compound, space group, system, method, remark, result
gas-phase reaction Y(vinyl)3 → YH(vinyl)2 + C2H2, -, -, transition-state theory on r2SCAN-D4//PBE0-D3(BJ), not checked against measurements; the saddle lies below the separated products, log10 of the high-pressure-limit unimolecular rate constant k∞ in s⁻¹ at 200 °C -5.6; log10 of the high-pressure-limit unimolecular rate constant k∞ in s⁻¹ at 300 °C -1.6; log10 of the high-pressure-limit unimolecular rate constant k∞ in s⁻¹ at 400 °C 1.3
aqueous-phase ligand exchange between [VF3(H2O)3] and F⁻ yielding [VF4(H2O)2]⁻ + H2O, -, -, ωB97M-V/SMD//B3LYP-D4 with 12 explicit outer waters, this method missed its lab check; the method's mean absolute error on like measurements is 1.8 log units, log10 of the complex formation constant at 25 °C 2.0; ΔrG° at 25 °C -11.3 kJ mol⁻¹
the gas-phase protolysis SiH2Cl2 + (CH3)2NNH2 → SiH2ClNHN(CH3)2 + HCl, -, -, ωB97X-D3(BJ), -, reacting Si-Cl bond length in reactant 1 2.04 Å; Mayer bond order of the reacting Si-Cl bond in the first reactant 1.18; Si Hirshfeld charge (first reactant) 0.35 e; length of the reacting H–N bond in the second reactant 1.01 Å; MBO of the reacting H–N bond in reactant 2 0.99
amorphous HfO2 with 6.7 OH per nm², -, "tris(dimethylamino)(methyl)silane adsorbed, 1.19 nm² cell", rev-vdW-DF2//r2SCAN+rVV10, not checked against measurements; one patch of a glass that a learned potential made, E_ads of the molecule (negative = bound) -1.04 eV
"a 4-atom Al cluster on hydroxylated α-Al2O3(0001), with 15.3 bridging OH per nm²", -, unreacted with the surface, r2SCAN+rVV10, this method missed its lab check; may include a change of the surface itself; the flat form isn't level, energy of the heaped or upright form less the flat-lying form -0.97 eV
gas-phase reaction e + Mg(SiH3)2 → SiH3⁺ + Mg(SiH3) + 2e, -, -, PBE0-D3(BJ)//ωB97X-D3(BJ), not checked against measurements, thermochemical threshold Eth(0 K) 10.63 eV
amorphous In-Ga-Zn-O (In:Ga:Zn = 2:3:1), -, "O atom (bonded to 2 In, 1 Ga and 1 Zn; 3.21 Å from the defect) at an O vacancy holding two H (charge +2; as one H on metal and a hydroxyl; the missing O was bonded to 1 In and 2 Ga; nearest metals Ga at 2.0 Å, In at 2.0 Å, Ga at 2.5 Å, Zn at 3.5 Å and Ga at 3.5 Å)", HSE06 on r2SCAN geometries, such values missed their lab check; a learned potential made the glass, ¹⁷O QCC (C_Q) -3.00 MHz
"HfO2:Si (Pca2₁, Si on 6.25% of cation sites)", -, "ε_biax = +1%, (111) film, one Hf30Si2O64 SQS, monodomain, axes: 1 long, 3 along P (P = 0 in fluorite)", r2SCAN+rVV10, -, clamped-ion piezoelectric constant e33 0.49 C m⁻²; e33^int -2.72 C m⁻²; elastic constant C33 without internal-strain relaxation 460 GPa
bare ruthenium(0001), -, "reaction RuO4 → RuO3* + O* at a full inhibitor layer of butylphosphonic acid (bound by BuPO3H2 → PC4H10O3* + ½ H2; 5.7 per nm²), less one molecule per cell,, 1.57 nm² periodic slab model", r2SCAN+rVV10, other bonds change too; the reference layer relaxed to a lower form, atoms-in-molecules (AIM) charge of the reacting O atom at the transition state -0.90 e
gas-phase dissociative electron attachment e⁻ + Ir(acac)(C2H4) → Ir(acac)⁻ + C2H4, -, acac: acetylacetonato, r2SCAN-D4//ωB97X-D3(BJ), not checked against measurements; a ground state's spin is unsure, thermochemical threshold Eth(0 K) 1.87 eV
gas-phase reaction Al(CH3)2I → Al(CH3)2 + I, -, -, ωB97M-V//PBE0-D3(BJ), not checked against measurements, "heat of reaction, ΔH, at 298 K 361.0 kJ mol⁻¹"
pseudomorphic osmium on molybdenum (110), -, -, RPBE, the same calculation in r2SCAN+rVV10 missed its lab check on wetting, "formation energy per atom of monolayer 1 relative to the unstrained bulk metal (negative = wetting) 0.23 eV; incremental formation energy per atom of layer 2 vs. unstrained bulk metal 0.57 eV; incremental formation energy per atom of layer 3 vs. unstrained bulk metal 0.40 eV; change in surface energy on adding the first monolayer, relative to the bulk metal 0.52 J/m²; −E_ads per atom for the first monolayer, relative to free atoms (positive = bound) 7.36 eV; E_buried − E_overlayer per film atom, for the first monolayer under the top substrate layer 0.33 eV"
process PdI(g) + e⁻ → Pd(g) + I⁺(g) + 2e⁻, -, -, PBE0-D3(BJ)//ωB97X-D3(BJ), "not checked against measurements; includes a large, rough spin-orbit shift", thermochemical threshold Eth(0 K) 12.56 eV
reaction Ni(CO)4* → Ni(CO)3* + CO* on Al/Ni-terminated NiAl(110) precovered with 4.3 CO per nm², -, periodic surface cell of 0.94 square nanometres, harmonic transition-state theory on rev-vdW-DF2, "this method missed its lab check on clean surfaces' barriers; any barrier to entering the layer is left out; may be too fast, as any rise to the separated fragments isn't counted", "log10(reaction probability per collision from the gas) at 300 °C, site blocking by the layer ignored -2.3"
"short-circuited metal-insulator-metal stack (metal: Pt(111), insulator: wurtzite Al0.67Sc0.33N(0001))", -, "8 cation planes thick, ordered alloy with zigzag chains of the rarer cation, fcc Pt strained to fit the film, abrupt single-domain model, with Al in place of all the outermost cations at its top interface, at the top electrode", r2SCAN+rVV10, this method missed its lab check; includes any change in the interface's bonding, "ΔΦB for electrons (P away from electrode − P toward electrode) 0.04 eV; ΔφBn on switching P from pointing toward the electrode to pointing away from it, scaled to the thick-film limit 0.04 eV; effective screening length of the metal–ferroelectric interface 0.002 Å"
Ge(001)-(2×1):H, -, "reaction SiH4(g) + H* → SiH3* + H2(g) (exchange with a surface group; the molecule's Si atom gives one of its own H atoms to the leaving group, and takes the surface's) at a surface Ge atom, 2.56 nm² simulation cell", RPBE//r2SCAN+rVV10, not checked against measurements, "barrier height referenced to the adsorbed state 2.21 eV; apparent activation energy (TS relative to the separated reactants) 2.38 eV; reverse barrier from the adsorbed products 2.42 eV; overall reaction barrier, maximum energy rise from any state to a subsequent state, including product desorption 2.38 eV"
gas-phase DEA channel TeO2(OH)2 + e⁻ → TeO2(OH) + OH⁻, -, -, r2SCAN-D4//ωB97X-D3(BJ), not checked against measurements, thermochemical threshold Eth(0 K) 1.00 eV
isolated neutral Li–Pd atom pair, -, "lowest state found, classical two-body scattering using the repulsive portion of V(R), COM collision energy", scalar-relativistic Hartree-Fock, not checked against measurements, cross section for momentum transfer at an energy of 100 eV 1.93 Å²; cross section for momentum transfer at an energy of 300 eV 1.02 Å²; cross section for momentum transfer at an energy of 1000 eV 0.449 Å²; cross section for momentum transfer at an energy of 3000 eV 0.179 Å²
cyclo[CCHCHCHCH]* → cyclo[CCCHCHCH]* + H* on the Si-terminated (110) surface of Mo3Si, -, -, RPBE//rev-vdW-DF2, not checked against measurements, reaction energy for separately adsorbed reactants and products 0.44 eV
a-SiO2 slab with 4.1 surface OH per nm², -, "HfCl4 adsorbed on a full inhibitor layer of dichlorodimethylsilane (bound by SiMe2Cl2 + H* → SiC2H6Cl* + HCl; 2.8 per nm²), 1.45 nm² periodic slab model", transition-state theory on r2SCAN+rVV10, not checked against measurements; one patch of a glass that a learned potential made; the slab has a lower form; with estimated vibrations, log10 k_des (k_des in s⁻¹) for desorption of the intact molecule at 150 °C 12.0
elementary step SiH3SiHSiH3* → SiH3SiH* + SiH3* on CoSi2(110) with mixed Co/Si termination, -, -, harmonic transition-state theory on rev-vdW-DF2, "this method missed its lab check on barriers; the barrier may be far too high, as the path may not begin at the reactant's lowest pose; no saddle, as the path falls straight to the products", log10 of the backward rate constant in site⁻¹ s⁻¹ at 300 °C and unit coverages 3.5
the reaction AlHCl* → AlH* + Cl* on W(110), -, -, harmonic transition-state theory on optB88-vdW//rev-vdW-DF2, the same calculation in rev-vdW-DF2 missed its lab check on barriers, log10(kf/s⁻¹) at 200 °C 6.8; log10(kf/s⁻¹) at 300 °C 7.7; log10(kf/s⁻¹) at 400 °C 8.4; log10 of the backward rate constant in site⁻¹ s⁻¹ at 300 °C and unit coverages 9.0
NbBr5 adsorbed on Si-terminated NbSi2(10-12), -, -, r2SCAN+rVV10//rev-vdW-DF2, "the same calculation in rev-vdW-DF2 missed its lab check on binding energies; some starts fell apart, so it may be short-lived", free energy of adsorption with harmonic vibrational contributions at 200 °C and 10 Pa -1.53 eV; free energy of adsorption with harmonic vibrational contributions at 300 °C and 10 Pa -1.24 eV; free energy of adsorption with harmonic vibrational contributions at 400 °C and 10 Pa -0.96 eV
polar orthorhombic HfO2 (space group Pca2_1) with 3.12% of the cations replaced by Gd and 3.12% by Nb, -, "stress-free, one Hf30GdNbO64 SQS, monodomain, 1 = long axis, 3 = polarization direction with fluorite as the nonpolar reference", DFT (r2SCAN), not checked against measurements, piezoelectric constant e33 -1.34 C m⁻²; piezoelectric constant e31 -2.02 C m⁻²; piezoelectric constant e32 -1.53 C m⁻²; piezoelectric constant e15 -0.31 C m⁻²; piezoelectric constant e24 0.67 C m⁻²
"SiHI2 adsorption on Ni-terminated δ-Ni2Si(100), axes ordered b < a < c", -, -, rev-vdW-DF2, "some starts fell apart, so it may be short-lived", net atoms-in-molecules (AIM) charge of the adsorbate 0.12 e; adsorption-induced work function change at a coverage of one adsorbate per 1.05 nm² 0.08 eV; harmonic ν_max of the adsorbate 2142 cm-1
Mo(CH3C(CH2)(CH3)N)((CH3)3CN) adsorbed on Si-terminated hexagonal MoSi2(10-11), -, -, rev-vdW-DF2, -, net atoms-in-molecules (AIM) charge of the adsorbate -1.95 e; adsorption-induced work function change at a coverage of one adsorbate per 1.78 nm² -0.90 eV; harmonic ν_max of the adsorbate 3056 cm-1
"aqueous conversion of [Pb(C3H4N2)(H2O)3]²⁺ (distorted seesaw, singlet, ligand bound by 1 ring N, protonated at ring N) to [Pb(C3H4N2)(H2O)5]²⁺ (pentagonal pyramidal, singlet, ligand bound by 1 ring N, protonated at ring N)", -, "balanced by liquid water; ligand, in any protonation state: imidazole", PBE0-D3(BJ)/SMD//B3LYP-D4 with no outer waters, not checked against measurements, change in standard Gibbs free energy at 25 °C 16.2 kJ mol⁻¹
perovskite-phase SrTiO3 with Ba occupying 3 of the Sr sites in 4 formula units, -, "lowest arrangement found, (110) film at -2% biaxial strain, space group Pmm2, pseudocubic axes a ≤ b, single domain at 0 K and fixed strain", r2SCAN+rVV10 with PBEsol's Born charges and ε∞, "this method missed its lab check; for one orientation of the dopants; the cell is polar, so this may be a frozen ferroelectric's response; omits the quantum motion that keeps real SrTiO3 non-polar", lowest principal static dielectric constant 47.0; middle eigenvalue of the static dielectric tensor 62.1; largest eigenvalue of the static dielectric tensor 166
polar orthorhombic (Pca21) Hf0.5Zr0.5O2 with Ge on 3.12% of the cation sites, -, "stress-free, one quasi-random Zr16Hf15GeO64 cell, uniform polarization reversal through the tetragonal structure", HSE06 on r2SCAN+rVV10 geometries, -, calculated band gap (at the transition state) 5.93 eV
hafnon (HfSiO4), -, "phosphorus–aluminum complex (P_Si–Al_Si), Cs geometry, charge q = 0", PBEsol at r2SCAN's lattice, -, ⟨d(P–O)⟩ over 4 O neighbors of the defect P 1.549 Å
monoclinic InGaZnO4, "P2/m, No. 10", "vacancy–lithium complex (V_In–Li_Zn), ordered cation distribution, stable (not metastable) configuration for each charge state", hybrid DFT (HSE06), the pair may not be bound; the supercell may bias an open shell's anisotropy; not checked against measurements, "strain derivative of the defect formation energy, dE_f/dε, for biaxial tension in the (001) plane, q = -3, EF at the VBM -95 meV/%; dE_f/dε (uniaxial stress ∥ [100], tensile ε > 0, q = -3, EF = E_VBM) -11 meV/%"
*CH3C(CH2)NC → *CH3C(CH)NC + *H on the Ni/Si-terminated NiSi(111) facet, -, -, RPBE//rev-vdW-DF2, "the surface itself rearranges; the barrier may be far too high, as the path may not begin at the reactant's lowest pose", Ea from the adsorbed reactant 1.50 eV